According to PET-OMat-S (machine-learned potential), IrSi (space group Pm-3m, cubic) (remark: without LO-TO splitting) has an ω_max(Γ) of 158 1/cm.
According to PBE+D3(BJ), zinc-blende CdSe (remark: without LO-TO splitting) has an ω_max(Γ) of 167 1/cm. As measured, it has a zone-centre TO phonon of 169 cm⁻¹ (zincblende, 300 K).